First-principles data

Formula	Method	Remark	Result	measured
F-43m BeS(111)B on F-43m BAs(111)A, fit 2	r2SCAN+rVV10	not checked against measurements	valence band offset Ev(BeS) − Ev(BAs) -2.81 eV; conduction band offset Ec(BeS) − Ec(BAs) -0.55 eV	-
titanium aluminide (110)/TbHg(110)	r2SCAN+rVV10	-	work of separation per unit area 2.19 J/m2; minimum atom–atom distance between film and substrate 2.71 Å; work function of TiAl minus that of TbHg 0.47 eV	-
olivine-type magnesium orthosilicate (100) with an antimony(0001) overlayer	r2SCAN+rVV10 with HSE06 band edges	-	n-type SBH 4.23 eV	-
magnesium telluride (11-20)/aluminum niobate (20-1)	r2SCAN+rVV10	-	work of separation per unit area 0.35 J/m2; minimum atom–atom distance between film and substrate 2.00 Å; interface dipole (ID) 0.67 eV	-
ScAlN2(010) [wurtzite (10-10)] on a barium peroxide (001) substrate	r2SCAN+rVV10 with HSE06 band edges	-	valence band offset Ev(ScAlN2) − Ev(BaO2) 1.13 eV; conduction band offset Ec(ScAlN2) − Ec(BaO2) 1.49 eV	-
1L bismuth oxybromide supported on tantalum nitride (100)	r2SCAN+rVV10 with HSE06 band edges	this method failed a lab check: a barrier's change between two contacts, against spectra	p-type SBH 3.896 eV	-
1L zirconium disulfide supported on rhodium(100)	r2SCAN+rVV10	-	work of separation without relaxation 2.259 J/m2; interfacial spacing 1.882 Å; work function Φ of the contact 5.212 eV; vacuum level (VL) shift due to the added sheet 0.056 eV	-
interface of LaIn0.5Sc0.5O3 with Pb0.5Ba0.5ZrO3 grown on LaIn0.5Sc0.5O3(001)	a dielectric-dependent hybrid + spin-orbit coupling	-	valence band offset Ev(LaSc0.5In0.5O3) − Ev(Ba0.5Pb0.5ZrO3) -0.536 eV; computed energy gap of LaIn0.5Sc0.5O3 6.361 eV; computed energy gap of Pb0.5Ba0.5ZrO3 4.193 eV	-
Fm-3m CeO2(110) on Amm2 BaTiO3(010)	r2SCAN+rVV10	-	work of separation per unit area 1.36 J/m2; minimum atom–atom distance between film and substrate 2.26 Å; interface dipole (ID) -0.66 eV	-
largely disordered PtTi deposited on a-HfSiO4, interfacial oxygen 2 nm⁻²	DFT (r2SCAN)	a learned potential made the glass; this method failed its lab check	effective work function 4.344 eV	-
ZrRh3(110)/PZT 50/50 (110) [perovskite (100)]	r2SCAN+rVV10	this method failed a lab check: work of separation	work of separation per unit area 2.23 J/m2	-
tantalum nitride (10-11) [P-6m2]/hexaindium heptasulfide (001)	r2SCAN+rVV10	this method failed a lab check: work of separation	work of separation per unit area 2.90 J/m2	-
interface of Hg0.1875Zn0.8125S0.75Te0.25 with gallium arsenide grown on GaAs(110)	HSE06 + spin-orbit coupling	-	valence band offset Ev(Hg0.1875Zn0.8125S0.75Te0.25) − Ev(GaAs) -0.663 eV; computed energy gap of Hg0.1875Zn0.8125S0.75Te0.25 1.710 eV; computed energy gap of GaAs 1.304 eV	-
interface of Ga0.25Al0.75As with germanium grown on GaAs(110)	HSE06 + spin-orbit coupling	this method failed a lab check: barrier for electrons	conduction band offset Ec(Ge) − Ec(Al0.75Ga0.25As) -0.152 eV	-
Hf-ended orthorhombic perovskite-type strontium hafnate (010) with a tungsten(110) overlayer	r2SCAN+rVV10	this method failed a lab check: a work of adhesion's change between two substrates	interface separation energy 1.81 J/m2; adhesion work (no more than twice the surface energy of the metal) 1.81 J/m2; contact angle (CA) 122 °	-
SrSn(001)/arsenic telluride (100)	r2SCAN+rVV10	this method failed a lab check: work of separation	work of separation per unit area 0.91 J/m2	-
AlGaSb2(001) covered by Nb3Au2	r2SCAN with HSE06 band edges	this method failed its lab check	n-type SBH 0.48 eV; p-type SBH 0.37 eV	-
K(110) on V-ended V2AlC(0001) (211 MAX structure)	r2SCAN+rVV10	-	interface separation energy 1.22 J/m2; adhesion work (no more than twice the surface energy of the metal) 0.26 J/m2; contact angle (CA) 0 °; interfacial separation 3.12 Å	-
lithium zinc nitride (110)/aluminum arsenide (110)	r2SCAN+rVV10	-	work of separation per unit area 1.21 J/m2; minimum atom–atom distance between film and substrate 1.84 Å; interface dipole (ID) -1.48 eV	-
interface of zinc telluride with Cd0.9375Zn0.0625Se grown on ZnTe(001)	HSE06 + spin-orbit coupling	-	conduction band offset Ec(Zn0.0625Cd0.9375Se) − Ec(ZnTe) -1.348 eV; valence band offset Ev(ZnTe) − Ev(Zn0.0625Cd0.9375Se) 0.776 eV; computed energy gap of ZnTe 1.989 eV; computed energy gap of Cd0.9375Zn0.0625Se 1.418 eV	-
ScSi on Si(110), with segregated Pt	DFT (r2SCAN)	-	interface energy per unit area 0.28 J/m2	-
Sc3Si5 on InP(001)	r2SCAN with HSE06 band edges	this method failed a lab check: a barrier's change between two contacts on one III–V crystal; this method failed a lab check: a barrier's change between two nitrides or other such compounds on Si or Ge	n-type SBH -0.12 eV; p-type SBH 1.45 eV	-
InGaN2(100) [wurtzite (11-20)] on a cubic zinc sulfide (110) substrate	r2SCAN+rVV10 with HSE06 band edges	-	valence band offset Ev(InGaN2) − Ev(ZnS) 0.09 eV; conduction band offset Ec(InGaN2) − Ec(ZnS) -1.72 eV	-
interface of silicon with Si0.84375Ge0.09375Sn0.0625 grown on Si(001)	HSE06 + spin-orbit coupling	-	conduction band offset Ec(Si0.84375Ge0.09375Sn0.0625) − Ec(Si) 0.009 eV; valence band offset Ev(Si) − Ev(Si0.84375Ge0.09375Sn0.0625) -0.339 eV; computed energy gap of Si 1.123 eV; computed energy gap of Si0.84375Ge0.09375Sn0.0625 0.793 eV	-
thortveitite-type scandium disilicate (110) with a tungsten(110) overlayer	r2SCAN+rVV10	this method failed a lab check: a work of adhesion's change between two substrates	interface separation energy 1.30 J/m2; adhesion work (no more than twice the surface energy of the metal) 1.30 J/m2; contact angle (CA) 132 °	-
a-La0.9Hf0.1O1.13N0.28 on top of 4H-SiC	r2SCAN with hybrid band edges	a learned potential made the glass	ΔEv (hole barrier) 0.285 eV	-
crystalline AgTa deposited on a-Al2O3, interfacial oxygen 7 nm⁻²	DFT (r2SCAN)	a learned potential made the glass	Φm,vac (separated metal slab) 4.920 eV; ideal work of separation with unrelaxed surfaces 2.639 J/m2	-
1L gallium(II) sulfide supported on titanium disulfide	r2SCAN+rVV10 with HSE06 band edges	this method failed a lab check: a barrier's change between two contacts, against spectra	n-type SBH 2.275 eV; p-type SBH 0.999 eV	-
molybdenum disilicide-type tungsten disilicide (110) with a silver(111) overlayer	r2SCAN+rVV10	-	interface separation energy 2.20 J/m2; adhesion work (no more than twice the surface energy of the metal) 2.20 J/m2; contact angle (CA) 39 °; interfacial separation 2.37 Å	-
orthorhombic strontium zirconate (101) on a strontium titanate (100) substrate, lattice match 2	r2SCAN+rVV10 with dielectric-dependent hybrid r2SCAN band edges	this method missed its lab check	valence band offset Ev(SrZrO3) − Ev(SrTiO3) -0.76 eV; conduction band offset Ec(SrZrO3) − Ec(SrTiO3) 1.82 eV	the interface of SrZrO3 with SrTiO3: valence band offset = 0.5 eV (SrTiO3's edge is the higher)
amorphous SiO2/largely crystalline HfO2 with an oxide layer of 50% Ga and 50% Yb	r2SCAN with HSE06's opening	a learned potential made the glass; 4f levels left out	computed bandgap (slab calculation) 4.859 eV	-
interface of β-Ga1.5In0.5O3 with β-Al0.25In0.25Ga1.5O3 grown on β-Al0.25In0.25Ga1.5O3(−201)	a dielectric-dependent hybrid + spin-orbit coupling	-	conduction band offset Ec(β-Al0.25In0.25Ga1.5O3) − Ec(β-Ga1.5In0.5O3) 0.240 eV; computed energy gap of β-Ga1.5In0.5O3 4.552 eV; computed energy gap of β-Al0.25In0.25Ga1.5O3 4.949 eV	-